Simulation summary

formula & space group & functional & E$_{form}$ [eV atom⁻¹] \\
\hline
trigonal La$_{2}$CN$_{2}$O$_{2}$ & No. 164 & r2SCAN & -2.35 \\